## germanium diffusion via O-Si⁴⁺-O around site 138 (Si-O-Si bond angles of 167° and 132°) in +4.0%-strained amorphous SiO2 in the presence of an O vacancy
PET-MAD (a learned potential) results
formation energy relative to the atom in crystalline Si: 2.49 eV
energy change in the hop: 0.243 eV

## Sb-for-Si substitution in layer 2 of a-Ti0.50Si0.50/Si interface sample 17 (site 4, NN: 3 Ti + 3 Si)
a tunnelling model on r²SCAN (VASP, relaxed) results
log10 of the contact resistivity in Ω cm²: -9.32

## Se_Si defect coordinated to 1 Ge and 3 Si at site 1 in plane 4 of Si0.5Ge0.5/a-Ti0.33(Si,Ge)0.67 junction sample 2
a tunnelling model on r²SCAN (VASP, unrelaxed) results
log10 of the contact resistivity in Ω cm²: -9.47

## oxygen on Zr(0001)
BEEF-vdW (VASP, free layers: 2, layers: 4) results
O adsorption energy at 1/4 ML: -5.74 eV
change in work function at 1/4 ML: -0.09 eV
upright O vibration at 1/4 ML: 410 cm⁻¹

## O–Si(IV)–O pathway for silicon migration at the interface between (110) silicon and SiO2 at a strain of -0.1% (model A, around site 1, 125° and 138° Si–O–Si angles)
PET-MAD (a learned potential) results
formation energy relative to the atom in crystalline Si: 3.39 eV
energy change in the hop: 0.965 eV

## Se for Ge in plane 1 (site 3, with 1 Ti and 3 Ge as neighbours) at a contact of amorphous Ti0.50Ge0.50 on Ge, sample 3
PET-MAD (a learned potential, unrelaxed) results
segregation energy from the bulk: -1.69 eV

## silicon contacted by amorphous Ti0.50Si0.50 (wide sample 6) with As in place of Si at site 1 of plane 4 (4 neighboring Si atoms)
a tunnelling model on r²SCAN (VASP, relaxed) results
log10 of the contact resistivity in Ω cm²: -9.40

## SiH(NH2) + H3Sn–SeH insertion reaction
ωB97M-V (PySCF) results
binding energy of the complex: 19.34 kJ/mol
insertion barrier: 4.44 kJ/mol
reaction energy: -158.80 kJ/mol

## Si hopping along C(for Si²⁺)-O-Si²⁺ at a Si(001)/SiO2 interface, model A (across 7: Si-O-Si 138°) at -10.0% strain
PET-MAD (a learned potential) results
formation energy relative to the atom in crystalline Si: 1.57 eV
energy change in the hop: 2.39 eV

## O2 on clean Au(111) under +4% strain
PET-MAD (a learned potential, free layers: 2, layers: 4) results
O2 dissociation barrier: 0.00 eV
O2 dissociative adsorption energy: -2.11 eV

## Bi hopping along O-Si⁴⁺-O at a Si(110)/SiO2 interface, model A (around 17: Si-O-Si 135° and 117°) at -1.2% strain
PET-MAD (a learned potential) results
formation energy relative to the atom in crystalline Si: 2.07 eV
energy change in the hop: 1.79 eV

## O/Ni(1 ML)/Cu(111) (ε = +1.2%)
PET-MAD (a learned potential) results
O adsorption energy at 1/4 ML: -3.97 eV
O adsorption energy from 1/4 to 1/2 ML: -3.04 eV
O adsorption energy from 1/2 to 1 ML: -1.40 eV
upright O vibration at 1/4 ML: 498 cm⁻¹

## CF(OH) + H3Si–SiH3 insertion reaction
OrbMol (a learned potential, on PBE0 structures) results
insertion barrier: 67.39 kJ/mol
reaction energy: -162.49 kJ/mol
singlet-triplet gap of the attacker: 247.77 kJ/mol

## a Σ13(320) grain boundary in Mo with C for its roomy atom and S for its tight atom
r²SCAN (our DFT code, on a learned potential's structure) results
specific resistance: 1.091 fΩ m²

## Si⁰→Si²⁺→O migration step of B in the Si(001)/SiO2 interface structure (entry 55 of model A, with Si–Si = 2.37 Å and ∠(Si–O–Si) = 148°)
r²SCAN (VASP, relaxed, arrangements: 3) results
formation energy relative to the atom in crystalline Si: 2.78 eV
energy change in the hop: -0.842 eV

## In_Si defect coordinated to 2 Ge and 2 Si at site 1 in plane 3 of Si0.5Ge0.5/a-Ti0.62(Si,Ge)0.38 junction sample 1
PET-MAD (a learned potential, unrelaxed) results
segregation energy from the bulk: -0.00662 eV